First-principles data

ωB97M-V/SMD//B3LYP-D4 predicts that the second transition state in the aqueous cleavage of the Ge-N bond of GeF3-NHGe(OH)3 (a cluster model of the oxidised surface of a nitride of Ge) by water (3 further explicit waters, in pure water, associative path; at this point: H transfer) has a Wiberg bond index of the Ge–N bond to the leaving group of 0.82, a q_IAO(central Ge) of 1.83 e and an IAO charge on the leaving N of -1.09 e.